Calculated properties

compound, space group, system, method, γ_surf [J/m²]
Cu4GeSiS6, Pc, (010) surface, r2SCAN, 0.46
K2N2O5, P-1, (012)-oriented surface, r2SCAN, 0.17
Al3SbTe6, P-31c, (20-21) surface, r2SCAN, 0.21
V2Ba2O7, P-1, (010)-oriented surface, r2SCAN, 0.41